Q: What does DFT-r2SCAN give for ThSeF$_2$ [Pmmn]?
A: The volume is 17.4 Å³ per atom.

Q: What does SevenNet-0 (machine-learned potential) give for PbCdSn$_2$Se$_4$ [Pmmm] (shear strain of +3.38% between the [100] and [010] directions)?
A: The lowest optical phonon at the zone centre (negative if imaginary) is -57.89 cm⁻¹.